Computed values

DFT (r2SCAN) gives a (101) film of Mg2HfZn3 (about 12 Å thick ({310} on the underlying cubic axes), with Ca for the outermost Mg) a vacuum work function of 3.28 eV.